DFT results

Formula; Space group; System; Functional; Remark; Calculated lowest direct bandgap [eV]
B₇N₅P₂; I-4m2, tetragonal; at 10 GPa; CAM-B3LYP; doubtful: the k-mesh, or the interpolation on it, may be too coarse; 7.365
Al₂PAs; I-42d, tetragonal; -; GW (G₀W₀@HSE06); -; 2.482